Simulation summary

When monoclinic K4H2ClBr (space group No. 10) (at p = 6 GPa) is calculated with MN15, the calculated bandgap energy is 6.42 eV.
When tetragonal AgGaI4 (space group No. 82) is calculated with GW (G₀W₀@r²SCAN), the calculated bandgap energy is 4.26 eV.
We ran HSE06 on rhombohedral CaHgO2 (space group No. 166) (uniaxial [11-20] strain of +4.5%, laterally clamped) and found that its calculated bandgap energy is 3.79 eV.
We ran HSE06 on cubic LiScRhSb (space group No. 216) and found that its calculated bandgap energy is 1.19 eV.
We ran PBEsol on tetragonal Cd5S3Se2 (space group No. 119) (uniaxial strain ε = +2% along [001]) and found that its calculated bandgap energy is 0.67 eV.
We ran r²SCAN+rVV10 on rhombohedral LaFeO3 ((0001) in-plane biaxial strain of +1.2%) and found that its calculated bandgap energy is 0.00 eV.
We ran HSE06+D3 on rhombohedral Cu2TeBr6 (space group No. 148) (uniaxial strain ε = +1.2% along [1-100]) and found that its calculated bandgap energy is 2.46 eV.
When orthorhombic LiSb3O4Cl2 (space group No. 38) ((100) in-plane biaxial strain of +3%) is calculated with PBE0, the calculated bandgap energy is 3.59 eV.